First-principles data

PBEsol gives monoclinic CoMnAs₄ in P2/m, monoclinic (-1% isotropic strain within the (001) plane) a lattice constant a of 5.217 Å, a lattice constant b of 2.838 Å, a lattice constant c of 5.978 Å, a density of 7.758 g/cm³, a mean distance to the nearest neighbour of 2.347 Å and a shortest distance from As to its first shell of neighbours of 2.346 Å.

PBE predicts that an isolated sheet of PtSSe has a lattice constant a of 3.654 Å, a lattice constant b of 6.333 Å, a mean distance to the nearest neighbour of 2.440 Å, a height between the outermost atoms of 2.635 Å, a shortest distance from Pt to its first shell of neighbours of 2.405 Å and a longest distance from Pt to its first shell of neighbours of 2.522 Å.

PBE+U gives ScVBi2O6 in C2/c a lattice constant a of 9.835 Å, a lattice constant b of 5.769 Å, a lattice constant c of 10.12 Å and a β of the conventional cell of 109.6 °.

PBEsol predicts that trigonal lithium aluminum disulfide in P3m1, trigonal has a lattice constant a of 3.765 Å, a lattice constant c of 6.418 Å, a density of 2.066 g/cm³ and a mean distance to the nearest neighbour of 2.235 Å.